Computed values

AgAlTi₂O₆ (P4/mmm) was studied in MACE-MPA-0 (machine-learned potential) (remark: without LO-TO splitting), where its highest phonon wavenumber at q = 0 (without LO–TO splitting) equals 847 cm⁻¹.

Within DFT-PBE, LiCoF₄ (P2₁/c) (-3% [100] uniaxial strain) (remark: not the ground state; without LO-TO splitting) is found to have a highest phonon wavenumber at q = 0 (without LO–TO splitting) of 568 cm⁻¹.

tin antimonide (SnSb) (P4/mmm) (-0.75% [110] uniaxial strain) was studied in PET-OMAD-S (machine-learned potential) (remark: without LO-TO splitting), where its highest phonon wavenumber at q = 0 (without LO–TO splitting) equals 121 cm⁻¹.

PbCd3Te4 (R3m) was studied in SevenNet-0 (machine-learned potential) (remark: without LO-TO splitting), where its highest phonon wavenumber at q = 0 (without LO–TO splitting) equals 142 cm⁻¹.

Within PET-MAD-S 1.6 (machine-learned potential), InGaAlSb₃ (Imm2) (remark: without LO-TO splitting) is found to have a highest phonon wavenumber at q = 0 (without LO–TO splitting) of 317 cm⁻¹.

HfSSe (P3m1) (ε_biax = +1.5% in the (0001) plane) was studied in vdW-DF (remark: without LO-TO splitting), where its highest phonon wavenumber at q = 0 (without LO–TO splitting) equals 281 cm⁻¹.

A sheet of PtSe2 was studied in DFT-PBEsol (remark: without LO-TO splitting), where its highest phonon wavenumber at q = 0 (without LO–TO splitting) equals 230 cm⁻¹.

Within DFT (r2SCAN), CsCl-type MgAu (ε_biax = +3% in the (111) plane) (remark: without LO-TO splitting) is found to have a highest phonon wavenumber at q = 0 (without LO–TO splitting) of 213 cm⁻¹.

TaVN₂ (P-6m2) (ε_biax = -2% in the (0001) plane) was studied in DFT-PBEsol (remark: without LO-TO splitting), where its highest phonon wavenumber at q = 0 (without LO–TO splitting) equals 676 cm⁻¹.

Mg₂Cd₂HgSe₅ (R3m) was studied in PET-MAD-S 1.6 (machine-learned potential) (remark: without LO-TO splitting), where its highest phonon wavenumber at q = 0 (without LO–TO splitting) equals 313 cm⁻¹.

Within PET-OMat-S (machine-learned potential), Rh₅Ni₃ (Cmm2) (remark: without LO-TO splitting) is found to have a highest phonon wavenumber at q = 0 (without LO–TO splitting) of 254 cm⁻¹.

Within PET-OMat-S (machine-learned potential), LaAuCoGe₂ (I-4m2) (remark: without LO-TO splitting) is found to have a highest phonon wavenumber at q = 0 (without LO–TO splitting) of 214 cm⁻¹.